Calculated properties

Calculations on TaTi$_{2}$S$_{4}$Se$_{2}$ (P3m1) (on the lattice of TaHf2S4Se2) with rev-vdW-DF2 yield a density of states within about 0.2 eV of the Fermi level of 0.760 states/eV per atom.
Calculations on LuNiPb (P6$_{3}$mc) (at 8 GPa) with TM yield a density of states within about 0.2 eV of the Fermi level of 0.649 states/eV per atom.